Computed values

r²SCAN+rVV10//rev-vdW-DF2 gives the decomposition of surface-bound SiH3Cl to surface-bound SiH3 and chlorine adatom on Mo(111) (remark: the same calculation in rev-vdW-DF2 missed its lab check; it probably has a faster way to split) an activation energy (Ea) relative to the adsorbed reactant state of 0.05 eV and a TS energy vs. gas-phase reactant of -2.12 eV. rev-vdW-DF2 gives SiCl2* → SiCl* + Cl* on Ru(0001) precovered with 15.7 Si/nm² (slab area 1.02 × 10⁻¹⁴ cm² per cell) (remark: this method missed its lab check on clean surfaces' barriers; the layer is metastable) an activation energy (Ea) relative to the adsorbed reactant state of 0.28 eV, a reverse activation barrier from the separately adsorbed products of 0.47 eV, a TS energy vs. gas-phase reactant of -1.86 eV and a change in transition-state energy from the clean surface, with both energies relative to the gas of 1.41 eV.